[optB86b-vdW on r2SCAN geometries] MoN (Pnma), tin impurity atoms dissolved, rich limits from the elemental reference phases or the onset of spontaneous vacancy formation, neglecting secondary compound phases (remark: not checked against measurements; the perfect host can distort, which makes this less sure; this route is in doubt): equilibrium activation energy for diffusion by the interstitial mechanism, relative to its most stable site (Mo-rich limit) = 9.59 eV, equilibrium activation energy for diffusion by the interstitial mechanism, relative to its most stable site (N-rich limit) = 10.67 eV
[RPBE on r2SCAN geometries] IrSi (Pnma), manganese impurity atoms dissolved, rich limits from the elemental reference phases or the onset of spontaneous vacancy formation, neglecting secondary compound phases (remark: not checked against measurements): equilibrium activation energy for diffusion by the interstitial mechanism, relative to its most stable site (Ir-rich limit) = 2.53 eV, equilibrium activation energy for diffusion by the interstitial mechanism, relative to its most stable site (Si-rich limit) = 3.86 eV
[r2SCAN meta-GGA] HfC (Fm3̄m), cobalt impurity atoms dissolved, rich limits from the elemental reference phases or the onset of spontaneous vacancy formation, neglecting secondary compound phases (remark: not checked against measurements): equilibrium activation energy for diffusion by the interstitial mechanism, relative to its most stable site (Hf-rich limit) = 3.16 eV, equilibrium activation energy for diffusion by the interstitial mechanism, relative to its most stable site (C-rich limit) = 3.25 eV
[PBEsol on r2SCAN geometries] HfN (Fm3̄m), germanium impurity atoms dissolved, rich limits from the elemental reference phases or the onset of spontaneous vacancy formation, neglecting secondary compound phases (remark: not checked against measurements): equilibrium activation energy for diffusion by the interstitial mechanism, relative to its most stable site (Hf-rich limit) = 9.08 eV, equilibrium activation energy for diffusion by the interstitial mechanism, relative to its most stable site (N-rich limit) = 9.08 eV
[PBEsol on r2SCAN geometries] Ta2C (P-3m1), dissolved Cd, rich limits set by the pure elements or spontaneous vacancies, ignoring other compounds (remark: not checked against measurements): equilibrium activation energy for diffusion by the interstitial mechanism, relative to its most stable site (Ta-rich limit) = 7.85 eV, equilibrium activation energy for diffusion by the interstitial mechanism, relative to its most stable site (C-rich limit) = 8.85 eV
[r2SCAN meta-GGA] ZrB₂ (P6/mmm), silver impurity atoms dissolved, rich limits from the elemental reference phases or the onset of spontaneous vacancy formation, neglecting secondary compound phases (remark: not checked against measurements; may not be converged with the cell's size; this route is in doubt): equilibrium activation energy for diffusion by the interstitial mechanism, relative to its most stable site (Zr-rich limit) = 9.63 eV, equilibrium activation energy for diffusion by the interstitial mechanism, relative to its most stable site (B-rich limit) = 10.82 eV
[PBEsol on r2SCAN geometries] Nb2N (P-31m), dissolved Na, rich limits set by the pure elements or spontaneous vacancies, ignoring other compounds (remark: not checked against measurements): equilibrium activation energy for diffusion by the interstitial mechanism, relative to its most stable site (Nb-rich limit) = 5.54 eV, equilibrium activation energy for diffusion by the interstitial mechanism, relative to its most stable site (N-rich limit) = 7.14 eV
[r2SCAN meta-GGA] TiN (Fm3̄m), beryllium impurity atoms dissolved, rich limits from the elemental reference phases or the onset of spontaneous vacancy formation, neglecting secondary compound phases (remark: not checked against measurements): equilibrium activation energy for diffusion by the interstitial mechanism, relative to its most stable site (Ti-rich limit) = 4.23 eV, equilibrium activation energy for diffusion by the interstitial mechanism, relative to its most stable site (N-rich limit) = 6.44 eV
[optB86b-vdW on r2SCAN geometries] Ni₃Si (Pm3̄m), gold impurity atoms dissolved, rich limits from the elemental reference phases or the onset of spontaneous vacancy formation, neglecting secondary compound phases (remark: not checked against measurements): equilibrium activation energy for diffusion by the interstitial mechanism, relative to its most stable site (Ni-rich limit) = 4.72 eV, equilibrium activation energy for diffusion by the interstitial mechanism, relative to its most stable site (Si-rich limit) = 5.10 eV
[optB86b-vdW on r2SCAN geometries] ZrC (Fm3̄m), cobalt impurity atoms dissolved, rich limits from the elemental reference phases or the onset of spontaneous vacancy formation, neglecting secondary compound phases (remark: not checked against measurements): equilibrium activation energy for diffusion by the interstitial mechanism, relative to its most stable site (Zr-rich limit) = 2.46 eV, equilibrium activation energy for diffusion by the interstitial mechanism, relative to its most stable site (C-rich limit) = 2.09 eV
[optB86b-vdW on r2SCAN geometries] WC (P6̄m2), beryllium impurity atoms dissolved, rich limits from the elemental reference phases or the onset of spontaneous vacancy formation, neglecting secondary compound phases (remark: not checked against measurements): equilibrium activation energy for diffusion by the interstitial mechanism, relative to its most stable site (W-rich limit) = 5.15 eV, equilibrium activation energy for diffusion by the interstitial mechanism, relative to its most stable site (C-rich limit) = 5.15 eV
[r2SCAN meta-GGA] VN (P6̄m2), tin impurity atoms dissolved, rich limits from the elemental reference phases or the onset of spontaneous vacancy formation, neglecting secondary compound phases (remark: not checked against measurements): equilibrium activation energy for diffusion by the interstitial mechanism, relative to its most stable site (V-rich limit) = 11.09 eV, equilibrium activation energy for diffusion by the interstitial mechanism, relative to its most stable site (N-rich limit) = 13.80 eV
[RPBE on r2SCAN geometries] TaN (P6̄2m), tungsten impurity atoms dissolved, rich limits from the elemental reference phases or the onset of spontaneous vacancy formation, neglecting secondary compound phases (remark: not checked against measurements; may not be converged with the cell's size; this route is in doubt): equilibrium activation energy for diffusion by the interstitial mechanism, relative to its most stable site (Ta-rich limit) = 10.11 eV, equilibrium activation energy for diffusion by the interstitial mechanism, relative to its most stable site (N-rich limit) = 12.08 eV
[optB86b-vdW on r2SCAN geometries] HfB₂ (P6/mmm), vanadium impurity atoms dissolved, rich limits from the elemental reference phases or the onset of spontaneous vacancy formation, neglecting secondary compound phases (remark: not checked against measurements; may not be converged with the cell's size; this route is in doubt): equilibrium activation energy for diffusion by the interstitial mechanism, relative to its most stable site (Hf-rich limit) = 10.34 eV, equilibrium activation energy for diffusion by the interstitial mechanism, relative to its most stable site (B-rich limit) = 13.46 eV
[optB86b-vdW on r2SCAN geometries] Ti (P6₃/mmc), chromium impurity atoms dissolved (remark: the same calculation in r2SCAN missed its lab check; this route is in doubt): equilibrium activation enthalpy of interstitial diffusion, with its most stable site as the zero of energy = 1.17 eV
[r2SCAN meta-GGA] NbN (P6̄m2), manganese impurity atoms dissolved, rich limits from the elemental reference phases or the onset of spontaneous vacancy formation, neglecting secondary compound phases (remark: not checked against measurements): equilibrium activation energy for diffusion by the interstitial mechanism, relative to its most stable site (Nb-rich limit) = 7.91 eV, equilibrium activation energy for diffusion by the interstitial mechanism, relative to its most stable site (N-rich limit) = 10.56 eV